When v_O–N_O in hexagonal La2O3 (charge 0, spin 1/2, on the O site with 6 La at a mean 2.73 Å and the O site with 4 La at a mean 2.39 Å, about Cs symmetry, nucleus: La with 6 O at 2.30 to 2.73 Å, with the most spin) is calculated with HSE (remark: the isotropic part lacks core polarization), the eigenvalue of the ¹³⁹La hyperfine interaction tensor with the smallest absolute value is 116 MHz, the middle eigenvalue of the ¹³⁹La hyperfine interaction tensor (ordered by absolute value) is 117 MHz and the largest-magnitude principal value of the HFC tensor A(¹³⁹La) is 187 MHz.